## V-Ir-In compound V2Ir3In (P4/mmm, No. 123)
SCAN results
density of states within about 0.4 eV of the Fermi level: 0.837 states/eV per atom

## Ag-Cu compound Ag9Cu (P4/mmm, No. 123)
DFT-PBEsol results
density of states within about 0.2 eV of the Fermi level: 0.256 states/eV per atom
shear modulus (Hill average): 38.06 GPa
Young's modulus (Hill average): 103.5 GPa
elastic constant C11: 188.6 GPa
elastic constant C12: 74.33 GPa
elastic constant C13: 108.1 GPa

## MgV2O6 (magnesium vanadium oxide) (C2/m, No. 12), under biaxial strain of -1.6% in the (001) plane
hybrid DFT (HSE06) results
remark: doubtful: this method may have relaxed the cell to another structure than the given one
calculated smallest direct gap: 4.402 eV

## BaBe2As2 (barium beryllium arsenide) (I4/mmm, No. 139)
mBEEF results
calculated smallest direct gap: 0.679 eV